Simulation summary

Compound & System & Functional & Remark & IR band intensity per simulation cell (electric field along the surface normal) [km/mol] \\
\hline
bare W(110) surface & band of the bend of CH bonded to two C and two W (mixed with the bend of CH bonded to two C and three W; the 4th highest in wavenumber of 5 such; one mode per cell) at the reacting site after the step RuCp2 → Ru(C5H5)* + C5H5*, 1.1 nm² surface cell & r2SCAN+rVV10 & not checked against measurements; the product may have lower forms & 3.6 \\
OH-covered monoclinic HfO2(-111) (2.3 terminal OH nm⁻², 2.3 bridging OH nm⁻²) & band of the antisymmetric Ru-C stretch of CH bonded to two C and Ru (one mode per cell) at the reacting site after the step O-H* + Ru(EtCp)(dmpd) → O-Ru(EtCp)* + Hdmpd (dmpd = 2,4-dimethylpentadienyl), 1.3 nm² surface cell & rev-vdW-DF2 & not checked against measurements; the product may have lower forms & 0.1 \\